Simulation summary

Calculations on SnTiBa2O6 in No. 123 (+2% biaxial strain in the (100) plane) with PET-OMat-S+D3(BJ) (machine-learned potential) yield a V/N of 14.0 Å³/atom.
Calculations on WZrS2 in No. 25 with RPBE yield a calculated Eg of 0.00 eV.